formula; symmetry; functional; formation energy per atom [eV/atom]; observed
Li₄Ni₃Mn₃O₁₀; P1̄, No. 2; r²SCAN+rVV10; -1.9; -
Cs2UO4; I4/mmm; r²SCAN+U; -2.8; formation enthalpy -1928 kJ/mol (298.15 K)
Cr2BC; Cmcm; r²SCAN; -0.2; -
AgBaF₄; Cmc2₁, No. 36; r²SCAN; -2.7; -